According to rev-vdW-DF2, the reaction HCOOH* → CHOH* + O* on Rh(111) precovered with 2.5 Me-amd per nm² (1.57 nm² cell, Me-amd: N,N'-dimethylacetamidinate) (remark: this method missed its lab check on clean surfaces' barriers; the barrier may be too high, as the path starts above the reactants' lowest state) has an activation barrier from the adsorbed reactant of 1.06 eV and a reverse activation barrier from the separately adsorbed products of 0.86 eV.

At the DD-RSH-CAM level, Re on W's site in WO3 (space group P21/c) (remark: not converged with the cell's size; a lower state may be missing) shows a zero phonon line (hole capture at charge 0) of 2.88 eV, a relaxation energy (hole capture at charge 0) of 1.01 eV, a mean phonon energy (hole capture at charge 0) of 100 meV, a lower bound on the Huang Rhys factor (hole capture at charge 0) of 10.2, a classical barrier to nonradiative capture (hole capture at charge 0) of 0.86 eV and an emission peak if radiative (hole capture at charge 0) of 1.86 eV.

According to rev-vdW-DF2, the reaction AlH2(Me-amd)* → AlH2* + Me-amd* on Al/Cu-terminated η2-CuAl(001) (axes b < c < a) (Me-amd: N,N'-dimethylacetamidinate) (remark: this method missed its lab check) has an activation barrier from the adsorbed reactant of 0.41 eV and an energy of the transition state relative to the gas-phase reactant of -1.96 eV.

According to optB88-vdW//rev-vdW-DF2, the reaction Ni(EtCp)2(g) + 37 O3(g) → Ni(s) + 14 CO2(g) + 37 O2(g) + 9 H2O(g) (remark: this method missed its lab check, putting depositions too far uphill) has an electronic reaction energy of -127.55 eV, a reaction free energy with each gas at 1 bar (200 °C) of -141.98 eV, a reaction free energy with each gas at 1 bar (300 °C) of -145.13 eV and a reaction free energy with each gas at 1 bar (400 °C) of -148.19 eV.

According to r²SCAN, Cl hopping between interstitial positions in Ni$_{2}$Si (space group Pnma) (at the highest saddle for diffusion along [010], Cl next to 6 Ni and 3 Si, host Si displaced off the lattice sites) has a shortest Cl-Ni distance of 2.05 Å, a shortest Cl-Si distance of 2.07 Å, a distance of Cl from the nearest ideal Si site (a vacated one) of 1.23 Å and a length of Cl's hop of 1.85 Å.

According to r²SCAN, B on Si's site next to Sc on Si's site in 4H-SiC (space group P63mc) (4H polytype, charge 0, on the Si site with 4 C at 1.88 to 1.89 Å, atom: Sc with 5 C at 2.11 to 2.90 Å, part of the defect) has a Bader charge of Sc (ground state) of 1.73 e.

At the r²SCAN+rVV10 level, Pca2₁ HfO$_{2}$ with 12.5% Sc on cation sites, compensated by vacancies on 3.12% of O sites ((111) film at 0% biaxial strain, one quasi-random Hf28Sc4O62 cell, uniform polarization reversal with oxygen crossing the cation planes, through Pbcm) shows a mean travel of the anions relative to the cations of 0.743 Å and an effective charge of an anion over its travel of -2.02 e.

According to r²SCAN, In$_{2}$O$_{3}$ (Ia-3) doped with yttrium to 4.8×10²⁰ cm⁻³ (1.56% of the indium sites) (periodic array of neutral dopants, site beside 6 O, at the undoped r2SCAN lattice, site symmetry 2, no spin-orbit coupling) (remark: not checked against measurements; another form is close in energy, and other methods may prefer it) has a dopant scattering potential for electrons (rms matrix element times cell volume, between states 0.54 Å⁻¹ apart and 0.99 eV from the band edge) of 56 eV Å³.

According to PBEsol on HSE06 geometries, the (Cu$_{\mathrm{Zn}}$ + Al$_{\mathrm{Zn}}$) complex in wurtzite ZnO (charge +1, spin 1/2, about Cs symmetry, nucleus: Al with 4 O at 1.77 to 1.79 Å, part of the defect, 3.28 Å from the atom with the most spin) (remark: the isotropic part lacks core polarization) has an isotropic ²⁷Al hyperfine coupling a of -1.36 MHz and an axial ²⁷Al hyperfine coupling b (A∥ = a + 2b) of 0.47 MHz.

According to ωB97M-V//r²SCAN+rVV10, the etch step (*O)3Si(OH) + HF(g) + HF(g) → (*O)3SiF + HF(g) + H2O(g) (HF replacing OH, with a second HF as the proton's relay) on a-SiO$_{2}$ surface, OH coverage 4.1 nm⁻² (at a site where one Si atom starts bonded to O at 1.59, O at 1.61, O at 1.64, O at 1.65 Å, 1.45 nm² cell) (remark: not checked against measurements; one patch of a glass that a learned potential made; one site of one small amorphous model; the surface is metastable, as it has a lower form) has a co-adsorption energy of both molecules before reaction (negative if bound) of -1.27 eV, a reaction energy (from the separated reactants to the separated products) of -0.17 eV, a reaction energy (from the separated reactants to the separated products, at the best site found) of -0.29 eV, a reaction energy (from the separated reactants to the adsorbed products, before desorption) of -0.92 eV and a desorption energy of both gaseous products of 0.75 eV.

According to r²SCAN ΔSCF on r²SCAN+rVV10 geometries, a Cl atom (in Cl3Si; bonded to Si, and to Al of the surface; one of 2 alike) of the adsorbed product of the step SiCl3* → SiCl2* + Cl* (earlier: Si2Cl6 dissociates at its bond to SiCl3; SiCl3 = trichlorosilyl) on clean α-Al$_{2}$O$_{3}$(0001) slab (coverage 0.73 per nm²) (remark: not checked against measurements; the product may have lower forms) has a core-level Cl 2p3/2 binding-energy shift (relative to Cl bonded to Si in gaseous Si2Cl6) of -2.09 eV, an initial-state part of the Cl 2p3/2 shift (relative to Cl bonded to Si in gaseous Si2Cl6) of -0.89 eV and a final-state (screening) part of the Cl 2p3/2 shift (relative to Cl bonded to Si in gaseous Si2Cl6) of -1.20 eV.

According to HSE06 on r²SCAN geometries, a Zn atom (bonded to 4 O; 1.89 Å from the defect) at an O vacancy (charge +2; the missing O was bonded to 4 Zn; nearest metals Zn at 1.9 Å, Zn at 2.0 Å, Zn at 2.2 Å, Zn at 2.5 Å and Zn at 3.4 Å) in amorphous indium gallium zinc oxide with an atomic ratio of In:Ga:Zn = 1:1:4 (remark: such values missed their lab check; a learned potential made the glass; includes a lasting rearrangement of the glass) has a quadrupole coupling C_Q of ⁶⁷Zn of -21.2 MHz.

At the r²SCAN level, an In atom (bonded to 6 O at 2.02 to 2.60 Å) in amorphous oxide of In and Ga in the atomic ratio 3:1 (defect-free, quenched sample 7) (remark: such values missed their lab check, which had only other elements; a learned potential made the glass) shows a quadrupole coupling C_Q of ¹¹⁵In of 348 MHz and a field-gradient asymmetry η of 0.81.

At the r²SCAN on HSE06 geometries level, Al on Hf's site next to F on O's site in HfO2 (space group Pca21) (charge -1, spin 1/2, on the O site with 3 Hf at a mean 2.10 Å, about C1 symmetry, nucleus: F with 1 Al at 1.94 Å and 2 Hf at 2.40 to 2.47 Å, part of the defect, 2.47 Å from the atom with the most spin) (remark: this charge is never the stable one; the electron may be partly the host's own; in a test radical the isotropic part was over 25% off the all-electron value) shows an isotropic ¹⁹F hyperfine coupling a of 250 MHz and an axial ¹⁹F hyperfine coupling b (A∥ = a + 2b) of 30.3 MHz.

At the LAK level, an O vacancy in a stack of monoclinic HfO$_{2}$(010) sandwiched between Mo(110) electrodes (6.6 Å from the electrode's outer plane at interface 2, in the monoclinic HfO2, at a site bonded to 4 Hf, 9.4×10¹³ per cm²) (remark: one site in one model; only metastable here) shows a charge state at the electrode's Fermi level of 0.00 e and a number of Bader electrons that the electrode gains from the defect of 0.02.

At the PBEsol on r²SCAN geometries level, one impact of a neutral 50 eV Ar atom on NH$_{2}$/NH-bearing β-Si$_{3}$N$_{4}$(0001) (6.0 and 6.0 per nm² respectively) after 4.0 exchanges per nm² of NH$_{2}$ for F (incident along the normal, aimed at a point 0.1 Å from the highest Si atom, on a line that passes 0.54 Å from H 0.8 Å above the top and 0.95 Å from N at the top, slab at 0 K, at the moment of the greatest force on the projectile) (remark: not checked against measurements; one trajectory, not a mean) shows a potential energy (relative to the slab at rest and the projectile far away) of 21.54 eV.

According to r²SCAN, a Zn atom (neighbours O at 1.93, 1.94, 2.01 and 2.05 Å; nearest metal Zn at 2.85 Å; 2.39 Å from the defect) at interstitial H (charge +1; as a hydroxyl; nearest metals Zn at 2.4 Å, Zn at 2.4 Å, Zn at 2.5 Å, Zn at 2.6 Å and In at 2.8 Å) in amorphous oxide of In and Zn in the atomic ratio 1:2 (remark: such values missed their lab check; a learned potential made the glass; the sign means little, as η is near 1) has a quadrupole coupling C_Q of ⁶⁷Zn of -22.8 MHz and a field-gradient asymmetry η of 0.94.

According to HSE, Zn substituting for Al near the a-Al$_{2}$O$_{3}$/a-In$_{3}$GaZn$_{2}$O$_{8}$ interface (0.7 Å into the amorphous Al2O3 from interface 2, at a site bonded to 5 O) (remark: one site in one model; shallow levels aren't counted) has a stable charge with the Fermi level at the VBM of amorphous In3GaZn2O8 of 0.00 e and a stable charge with the Fermi level at the CBM of amorphous In3GaZn2O8 of -1 e.

At the HSE06 on r²SCAN geometries level, an O atom (bonded to 1 Ga and 3 Zn at 1.90 to 2.11 Å) in amorphous In-Ga-Zn oxide (In:Ga:Zn = 2:1:3) (defect-free, quenched sample 3) (remark: such values missed their lab check; a learned potential made the glass) shows a quadrupole coupling C_Q of ¹⁷O of -1.72 MHz.

At the LAK on r²SCAN geometries level, an O atom (bonded to 1 Ga and 2 Zn; 3.12 Å from the defect) at an O vacancy holding one H (charge +1; as H on metal; the missing O was bonded to 1 Ga and 3 Zn; nearest metals Zn at 1.7 Å, Zn at 2.1 Å, Ga at 2.7 Å, Zn at 2.7 Å and Ga at 3.5 Å) in amorphous indium gallium zinc oxide with an atomic ratio of In:Ga:Zn = 1:3:6 (remark: such values missed their lab check; a learned potential made the glass) shows a quadrupole coupling C_Q of ¹⁷O of 3.36 MHz.

At the HISS level, Hf substituting for In near the a-HfO$_{2}$/a-In$_{3}$GaZn$_{2}$O$_{8}$ interface (0.8 Å into the amorphous In3GaZn2O8 from interface 2, at a site bonded to 6 O, Fermi level at the VBM of amorphous In3GaZn2O8, against hcp Hf and tetragonal In) (remark: one site in one model; a hybrid's energy for a metal is a doubtful reference; not checked against measurements) shows a formation energy (charge +1) of -8.69 eV.

At the harmonic transition-state theory on r²SCAN+rVV10//rev-vdW-DF2 level, the splitting of surface-bound Al(C$_{2}$H$_{5}$)$_{2}$(acac) into Al(C$_{2}$H$_{5}$)$_{2}$ and acac adsorbates on the RuAl(110) surface terminated by aluminum and ruthenium (acac: acetylacetonate) (remark: the same calculation in rev-vdW-DF2 missed its lab check on barriers; the slab's lower magnetic state isn't used) shows a log10 of the forward rate constant in s⁻¹ (200 °C) of 6.9, a log10 of the forward rate constant in s⁻¹ (300 °C) of 8.1, a log10 of the forward rate constant in s⁻¹ (400 °C) of 8.9, a log10 of the backward rate constant in s⁻¹ (300 °C, per site at unit coverages) of 11.8 and a log10 of the reaction probability per collision from the gas (300 °C) of 0.0.

According to ωB97M-V/SMD//B3LYP-D4, the first transition state in the aqueous cleavage of the Si-O bond of SiH2(GeH3)-OH (a cluster model of SiGe) by OH⁻ (3 further explicit waters, etchant at 1 mol/L, associative path; at this point: Si-O forms) has a Si-O Wiberg bond order (bond to the leaving group) of 0.77, an intrinsic atomic orbital charge on the central Si of 0.92 e, an intrinsic atomic orbital charge on the leaving O of -0.93 e and a Si-O Wiberg bond order (forming bond) of 0.10.

At the PW6B95-D3(BJ)//ωB97X-D3(BJ) level, the gas-phase oxygen transfer RhCl(PF3)2 + N2O → RhOCl(PF3)2 + N2 (remark: the same calculation in ωB97M-V missed its lab check on activation energies; a lower saddle may exist; part of the path wasn't followed, so the barrier may be higher; a far lower saddle may exist) shows a transition-state enthalpy at 298 K (relative to the separated reactants, triplet path) of 164.2 kJ/mol.

At the ωB97M-V/SMD//B3LYP-D4 level, cleavage of the Ti–N bond in TiF$_{3}$-NHTi(OH)$_{3}$ by HO$_{2}$⁻ in aqueous solution, the O-O bond of the attacking HO$_{2}$⁻ staying whole, TiF$_{3}$-NHTi(OH)$_{3}$ modelling oxidized Ti nitride surfaces (3 further explicit waters, etchant at 1 mol/L, a path on which the metal first binds the new group) (remark: this method missed its lab check; includes the metal's uptake of water; the metal may hold too few waters; forms with a further bridge, which can be much lower, were left out) shows an electronic energy of the third intermediate relative to the separated reactants (with the bond whole and a new group other than water on the metal) of -257.1 kJ/mol, an electronic energy of the fourth transition state relative to the separated reactants (Ti-N breaks) of -228.1 kJ/mol and an electronic energy of the product complex relative to the separated reactants of -311.7 kJ/mol.

At the r²SCAN on HSE06 geometries level, a Mn$_{\mathrm{In}}$ center in zincblende InP (space group F$\bar{4}$3m) (charge -1, spin 5/2, about Td symmetry, nucleus: Mn with 4 P at 2.48 Å, part of the defect and with the most spin) (remark: not checked against measurements) shows a quadrupole coupling eQVzz/h of ⁵⁵Mn of 0.00 MHz.

At the r²SCAN+rVV10 level, HfO$_{2}$:(Si,Ti) in the polar Pca2₁ phase, on 6.25% and 6.25% of cation sites respectively (stress-free, one quasi-random Hf28Si2Ti2O64 cell, uniform polarization reversal with oxygen crossing the cation planes, through Pbcm) (remark: not checked against measurements; the polar phase is strongly distorted) shows a switching barrier of 164.7 meV per formula unit, an energy of the reversed state relative to the start, with the dopants left in place of 5.5 meV per formula unit and a spontaneous polarization (half the charge switched along c) of 89.8 μC/cm².

At the G0W0@ωB97X-D3(BJ)//ωB97X-D3(BJ) level, gaseous Mo(C4H6)(CO)3 (name: (butadiene)tricarbonylmolybdenum) (remark: not checked against measurements) shows a binding energy of occupied level 7 (counted from the highest, with levels of like energy grouped) of 14.2 eV, a binding energy of occupied level 8 (counted from the highest, with levels of like energy grouped) of 14.5 eV, a binding energy of occupied level 9 (counted from the highest, with levels of like energy grouped) of 15.1 eV, a binding energy of occupied level 10 (counted from the highest, with levels of like energy grouped) of 15.1 eV, a binding energy of occupied level 11 (counted from the highest, with levels of like energy grouped) of 15.4 eV and a binding energy of occupied level 12 (counted from the highest, with levels of like energy grouped) of 15.6 eV.

At the r²SCAN level, V_O with added F near the a-Al$_{2}$O$_{3}$/a-SiO$_{2}$ interface (1.7 Å into the amorphous SiO2 from interface 1) (remark: one site in one model; includes a wider rearrangement of the stack; not checked against measurements) shows a binding energy (positive if bound) relative to interstitial F 4.7 Å into the amorphous SiO2 (Fermi level at the CBM of amorphous Al2O3) of 0.33 eV.

At the RPBE//rev-vdW-DF2 level, the reaction ZrCpCl* → Zr(Cp)* + Cl* on Al-terminated D023-ZrAl3(110) (remark: this method puts whole depositions too far uphill) shows a reaction energy (each species adsorbed separately) of -0.23 eV.

According to ωB97M-V/C-PCM//B3LYP-D4, the SiON wet-etch step in which H$_{3}$PO$_{4}$ and H$_{3}$O⁺ jointly cleave the Si-O bond of the model cluster Si(NH$_{2}$)$_{2}$(OH)-OSiH$_{3}$ in water (3 further explicit waters, etchant at 1 mol/L, its parts already together, associative path) (remark: this method missed its lab check; in ωB97M-V/SMD it lies below a neighboring minimum, so is no barrier from that side) has a Gibbs energy of the fourth transition state relative to the separated reactants (H transfer, 25 °C) of -15.0 kJ/mol, a Gibbs energy of the sixth transition state relative to the separated reactants (H transfer, 25 °C) of -84.1 kJ/mol and a Gibbs energy of the seventh transition state relative to the separated reactants (H transfer, 25 °C) of -59.4 kJ/mol.

According to PBEsol on r²SCAN geometries, Al impurity in RuSi (space group Pm$\bar{3}$m) (rich limits set by the pure elements or spontaneous vacancies, ignoring other compounds) (remark: not checked against measurements) has an equilibrium activation energy of diffusion as an interstitial, from its most stable site (Ru-rich) of 9.15 eV and an equilibrium activation energy of diffusion as an interstitial, from its most stable site (Si-rich) of 8.23 eV.